DFT results

PBEsol with a finer k-mesh on r²SCAN+rVV10 geometries run on P4mm BaTiO3(001) slab between two RuO2-terminated SrRuO3(001) electrodes held at the same potential, 17 cation planes thick, ending in BaO, cubic perovskite SrRuO3 strained to fit the film, abrupt single-domain model, with Ca in place of all the outermost cations at its top interface (remark: not checked against measurements) finished: energy difference between the polarities (polarized up minus down) = -0.02 J/m²
PBEsol with a finer k-mesh on r²SCAN+rVV10 geometries run on tetragonal PbTiO3(001) thin film (space group P4mm) with platinum (001) top and bottom electrodes shorted together, 17 cation planes thick, ending in PbO, fcc Pt strained to fit the film, single domain, with Ba in place of all the outermost cations at its top interface (remark: not checked against measurements; an interface reacted) finished: energy difference between the polarities (polarized up minus down) = 0.06 J/m²
spin-polarized r²SCAN+rVV10 on geometries relaxed without spin run on a shorted capacitor of wurtzite Al0.67Sc0.33N (0001) between Pt(111) electrodes, 8 cation planes thick, ordered alloy with zigzag chains of the rarer cation, fcc Pt strained to fit the film, abrupt single-domain model, with 1/3 N removed for each outermost cation at its top interface (remark: not checked against measurements) finished: energy difference between the polarities (polarized up minus down) = 0.59 J/m²